Simulation summary

We ran r2SCAN+rVV10 on the (001) face of AsTeS2 (space group P1) and found that its surface formation energy is 0.20 J/m^2.
We ran r2SCAN meta-GGA on Na2CaOs4P4 (space group I4/mmm) (face: (0 0 1)) and found that its weighted surface energy γ̄ (Wulff shape) is 0.67 J/m^2, its fraction of the Wulff shape covered by the predominant {hkl} family is 65 %, its particle flatness (Wulff model) is 4.03, its elongation of the Wulff shape is 1, its Wadell sphericity of the Wulff polyhedron is 0.68 and its E_f of a 5 nm nanoparticle is -0.437 eV/atom.
When a V_O[0] center in CaTeO4 (calcium tellurate) (space group P2/c) is calculated with r2SCAN with the RPA's correction, the oxygen vacancy energy E_vac with the random-phase approximation (RPA) correction is 2.00 eV.
We ran r2SCAN+D4 on SbPSeS2 (space group P21/c) and found that its shear modulus μ is 13 GPa and its modulus of elasticity is 32 GPa.
When Cd2Zn4(NH2)3F9 (space group Cmc21) is calculated with HSE06 hybrid DFT, the theoretical smallest valence-to-conduction band separation at the same k-point is 4.26 eV, the theoretical band gap with SOC is 4.23 eV, the crystallographic density Dx is 4.08 g/cc and the decomposition energy (negative if stable) is 36 meV per atom.
We ran r2SCAN meta-GGA on an O_i center in Hf5NiSb3 (space group P63/mcm) and found that its binding energy of a single interstitial O atom is 2.69 eV, its ΔV on adding one O atom is 12.5 Å3 and its net cell magnetic moment change ΔM for one added O atom is 0.00 μB.
When Ba7SrMn4O12 (space group Pm) is calculated with r2SCAN+U, the theoretical band gap is 2.21 eV.
When KSr7Bi3Te3 (space group R3) is calculated with r2SCAN+rVV10, the atomic volume is 36.3 Å^3/atom.
We ran r2SCAN meta-GGA on Rb6Li2Cu4Te3S3 (space group Amm2) and found that its formation energy is -0.89 eV/atom.
We ran HSE06+D3 on CuZn2GaTe4 (space group I-42m) and found that its theoretical smallest valence-to-conduction band separation at the same k-point is 1.91 eV, its theoretical band gap with SOC is 1.62 eV, its crystallographic density Dx is 5.98 g/cc and its decomposition energy (negative if stable) is 4 meV per atom.
We ran r2SCAN meta-GGA on the (001) face of Co4GeB (space group Pnma) (NM calculation) and found that its surface formation energy is 1.86 J/m^2.
We ran r2SCAN+rVV10 on Ca3In2S4 (space group P-3m1) and found that its theoretical band gap is 0.89 eV.
When SrZnAlF7 (space group C2/c) is calculated with HSE06 hybrid DFT, the theoretical band gap is 7.98 eV.
We ran r2SCANh on Tl2Mg15Be15S32 (space group P-4) and found that its formation energy is -1.31 eV/atom.
We ran r2SCAN+rVV10 on Co2Al2Te5 (space group P63/mmc) (remark: the magnetic order is undecided) and found that its largest local moment is 1.38 μB, its net magnetization is 0.12 T, its abs((N_↑ − N_↓)/(N_↑ + N_↓)) at EF is 69 % and its FM stabilisation energy against the most favourable competing order is 1 meV per magnetic atom.
When the (210) surface of TlNbO3 (space group P4mm) is calculated with r2SCAN meta-GGA, the surface formation energy is 0.59 J/m^2.
When the (170) face of SrRuSn2 (space group Cmcm) is calculated with r2SCAN meta-GGA, the work function φ is 3.09 eV.
When ordered Hf0.5Ti0.5S3 (space group Pm) is calculated with r2SCAN+rVV10, the atomic volume is 19.5 Å^3/atom.
When YPa3V4WSi3O28 (space group P1) is calculated with r2SCAN+U, the net spin moment is 0.00 μB per atom.
We ran r2SCAN meta-GGA on Li11Ga4C24 (space group P-3m1) and found that its shear modulus μ is 70 GPa and its modulus of elasticity is 171 GPa.
When Au2Nb4N3 (space group R-3m) is calculated with revTPSS, the theoretical band gap is 0.00 eV.
We ran r2SCAN meta-GGA on MgBeC (space group P63/mmc) and found that its net spin moment is 0.00 μB per atom.
When Cd13TeS12 (space group R-3) is calculated with r2SCAN+rVV10, the atomic volume is 20.6 Å^3/atom.
When interstitial H in SrAl2Te4 (space group I422) is calculated with the study of a defect (r2SCAN, against HSE06's band edges), the defect formation energy at mid-gap under the most favorable growth conditions is 1.89 eV.